DFT results

C interstitial near the polar-face interfaces of SiO2 on 4H-SiC, model 3, 0.6 Å into amorphous SiO2 from interface 2, C face (000-1) of 4H-SiC against SiO2, bonded to 1 C + 1 O at charge +2 and to 1 C + 1 H + 1 O + 1 Si at charge -2 | HSE06 hybrid DFT (remark: one site in one model; the defect moves or rebonds away from this site) | spin-only total magnetic moment of the supercell, charge state -2 0.00 μB | shortest bond length of the C atom, to H, charge state -2 1.094 angstrom | IAO atomic charge of C for the defect in charge state -2 -0.20 e
O vacancy plus added NH near the interface between amorphous SiO2 and the amorphous InGaZnO4 beneath it, 0.3 Å from interface 1 on the amorphous SiO2 side | HSE06 hybrid DFT (remark: one site in one model; the passivant doesn't stay bonded at the defect) | spin-only total magnetic moment of the supercell, charge state +6 0.00 μB